adsorbate-free W (110) facet, Cl atom (in Cl3Si; bonded to Si) of the adsorbed product of the step SiCl4 → SiCl3* + Cl*, at a coverage of 0.88/nm² by RPBE ΔSCF on r2SCAN+rVV10 geometries (remark: its lab check passed, but had no case like this; the product may have lower forms; a charge-transfer final state, so the main line may lie higher) -> BE(Cl 2p3/2) relative to the Fermi edge with single-line experimental calibration 199.06 eV
hydroxylated m-HfO2(001) slab with 7.6 bridge-bonded OH per nm² of surface, Cl atom (bonded to Al, and to Hf of the surface) of intact adsorbed AlCl3, at a coverage of 0.95/nm² by HSE06 ΔSCF on r2SCAN+rVV10 geometries (remark: its lab check passed, but had no case like this; at best metastable, as a reacted form is lower) -> Cl 2p3/2 core-level binding energy (CLBE, from the surface's pre-adsorption vacuum level, aligned to one measured peak) 204.43 eV
bare Al(111), Cl atom (bonded to Al of the surface) of the adsorbed product of the step TiCl4 → TiCl3* + Cl*, coverage 0.91 per nm² by PBEsol ΔSCF on r2SCAN+rVV10 geometries (remark: its lab check passed, but had no case like this; the product may have lower forms) -> BE(Cl 2p3/2) relative to the Fermi edge with single-line experimental calibration 198.19 eV
bare (-111) surface of monoclinic ZrO2, Cl atom (bonded to Si, and to Zr of the surface; Cl-Si 2.20 Å, Cl-surface Zr 2.71 Å) of intact adsorbed SiHCl3, at a coverage of 0.75/nm² by HSE06 ΔSCF on r2SCAN+rVV10 geometries (remark: its lab check passed, but had no case like this; at best metastable, as a reacted form is lower) -> Cl 2p3/2 core-level binding energy (CLBE, from the surface's pre-adsorption vacuum level, aligned to one measured peak) 204.54 eV
TiN(111), with a full layer of NH in the places of the next N, Cl atom (in ClH2Si; bonded to Si; accepting 2 H bonds from N) of the adsorbed product of the step N-H* + SiH2Cl2 → N-SiH2Cl* + HCl, coverage 1.08 per nm² by PBEsol ΔSCF on r2SCAN+rVV10 geometries (remark: its lab check passed, but had no case like this; an idealized termination; the product may have lower forms; the hole is probably overscreened in this small cell) -> BE(Cl 2p3/2) relative to the Fermi edge with single-line experimental calibration 200.26 eV
bare Cu(100), Cl atom (bonded to 4 Cu of the surface) of reacted SiH2Cl2 (split into ClH2Si (on Cu) and Cl (on Cu)), coverage 0.99 per nm² by PBEsol ΔSCF on r2SCAN+rVV10 geometries (remark: its lab check passed, but had no case like this; other products may be lower) -> BE(Cl 2p3/2) relative to the Fermi edge with single-line experimental calibration 198.76 eV
H-terminated diamond(111) surface, one H atom per outermost C atom, Cl atom (in Cl3Hf; bonded to Hf; one of 3 alike) of the adsorbed product of the step C-H* + HfCl4 → C-HfCl3* + HCl, at a coverage of 1.14/nm² by r2SCAN ΔSCF on r2SCAN+rVV10 geometries (remark: its lab check passed, but had no case like this; the product may have lower forms) -> Cl 2p3/2 core-level binding energy (CLBE, from the surface's pre-adsorption vacuum level, aligned to one measured peak) 203.79 eV
hydroxylated (111)-oriented slab of bixbyite Y2O3 with 3.1 bridged OH groups per nm², Cl atom (in Cl3Hf; bonded to Hf, and to Y of the surface; one of 2 alike) of reacted HfCl4 (split into Cl3Hf (on O and Y) and Cl (on Y)), at a coverage of 0.52/nm² by r2SCAN ΔSCF on r2SCAN+rVV10 geometries (remark: its lab check passed, but had no case like this; other products may be lower) -> Cl 2p3/2 core-level binding energy (CLBE, from the surface's pre-adsorption vacuum level, aligned to one measured peak) 202.14 eV
clean β-Ga2O3(010) slab, Cl atom (bonded to 2 Ga of the surface) of reacted TaCl5 (split into Cl4Ta (on Ga and O) and Cl (on Ga)), at a coverage of 0.73/nm² by r2SCAN ΔSCF on r2SCAN+rVV10 geometries (remark: its lab check passed, but had no case like this; the surface is metastable, as it has a lower form; other products may be lower) -> Cl 2p3/2 core-level binding energy (CLBE, from the surface's pre-adsorption vacuum level, aligned to one measured peak) 205.52 eV
clean β-Si3N4(0001) slab, Cl atom (bonded to Ta; Cl-Ta 2.30 Å) of intact adsorbed TaCl5, at a coverage of 0.67/nm² by HSE06 ΔSCF on r2SCAN+rVV10 geometries (remark: its lab check passed, but had no case like this; the surface is metastable, as it has a lower form; partly dissociated, with a bond stretched by over 18%; less sure, as electrons probably drifted into a level that the hole pulls down) -> Cl 2p3/2 core-level binding energy (CLBE, from the surface's pre-adsorption vacuum level, aligned to one measured peak) 205.29 eV
SiO2 on InGaZnO4 (both amorphous, model 2), added Cl atom (bonded to 2 Zn at 2.22 to 2.33 Å and 1 In at 2.61 Å; 0.7 Å into the amorphous InGaZnO4 from the interface) at an O vacancy with added 2 Cl (charge 0; 1.9 Å into the amorphous InGaZnO4 from the interface) in a stack by HSE06 ΔSCF (remark: atoms' shifts narrowly missed their lab check; one small model of the interface; includes a wider rearrangement of the stack) -> Cl 2p3/2 core-level binding energy referenced to the a-InGaZnO4 VBM (calibrated against one experimental line) 197.58 eV
clean GaN(10-10), Cl atom (bonded to Cl, and to Ga of the surface) of intact adsorbed Cl2, at a coverage of 1.01/nm² by HSE06 ΔSCF on r2SCAN+rVV10 geometries (remark: its lab check passed, but had no case like this; at best metastable, as a reacted form is lower; less sure, as electrons probably drifted into a level that the hole pulls down) -> Cl 2p3/2 core-level binding energy (CLBE, from the surface's pre-adsorption vacuum level, aligned to one measured peak) 204.92 eV